DFT results

Calculations on Ti6Si2C [P4/mmm] with PET-MAD-S 1.6 (machine-learned potential) yield an elastic stiffness c44 of 74.72 GPa, an isotropic Poisson ratio (VRH) of 0.292, a polycrystalline longitudinal sound velocity of 7.056 km/s, a transverse sound velocity vt of the polycrystalline aggregate of 3.822 km/s and a θD from the mean sound velocity of 519.7 K.

With MACE-MPA-0 (machine-learned potential), we obtain for tetragonal Na2CuAsSe4 [I-42m, #121] (remark: doubtful: the cell is unstable against strain in DFT) an elastic stiffness c44 of 4.01 GPa, an isotropic Poisson ratio (VRH) of 0.386, a polycrystalline longitudinal sound velocity of 3.168 km/s, a transverse sound velocity vt of the polycrystalline aggregate of 1.368 km/s and a θD from the mean sound velocity of 152.2 K.